Within r²SCAN, BaSrAl (I4mm) is found to have a mean net atomic charge of Ba from Bader analysis of 0.84 e, a mean net atomic charge of Sr from Bader analysis of 1.01 e and a mean net atomic charge of Al from Bader analysis of -1.85 e.
Within r²SCAN, CePdCuGe2 (I-4m2) is found to have a mean net atomic charge of Ce from Bader analysis of 1.56 e, a mean net atomic charge of Pd from Bader analysis of -0.68 e, a mean net atomic charge of Cu from Bader analysis of -0.09 e and a mean net atomic charge of Ge from Bader analysis of -0.39 e.
Within r2SCAN+rVV10, monoclinic BeZnTe$_2$ (#8) is found to have a mean net atomic charge of Zn from Bader analysis of 0.58 e, a mean net atomic charge of Be from Bader analysis of 1.55 e and a mean net atomic charge of Te from Bader analysis of -1.07 e.
Within r²SCAN, cubic SnAu$_2$Y (#225) is found to have a mean net atomic charge of Y from Bader analysis of 1.79 e, a mean net atomic charge of Au from Bader analysis of -1.04 e and a mean net atomic charge of Sn from Bader analysis of 0.28 e.
Within r2SCAN+U, SrCa7Mn6Ti2O23 (P1) is found to have a mean net atomic charge of Sr from Bader analysis of 1.59 e, a mean net atomic charge of Ca from Bader analysis of 1.60 e, a mean net atomic charge of Mn from Bader analysis of 1.93 e, a mean net atomic charge of Ti from Bader analysis of 2.32 e and a mean net atomic charge of O from Bader analysis of -1.26 e.
Within r²SCAN, cubic Pt$_4$BaGe$_{12}$ (#204) is found to have a mean net atomic charge of Ba from Bader analysis of 1.28 e, a mean net atomic charge of Pt from Bader analysis of -0.96 e and a mean net atomic charge of Ge from Bader analysis of 0.21 e.
Within r²SCAN, monoclinic Ta$_2$Sr$_4$O$_9$ (#14) is found to have a mean net atomic charge of Sr from Bader analysis of 1.62 e, a mean net atomic charge of Ta from Bader analysis of 2.96 e and a mean net atomic charge of O from Bader analysis of -1.38 e.
Ba12Ag6Au (R-3) was studied in r²SCAN, where its mean net atomic charge of Ba from Bader analysis equals 1.00 e, its mean net atomic charge of Ag from Bader analysis equals -1.68 e and its mean net atomic charge of Au from Bader analysis equals -1.87 e.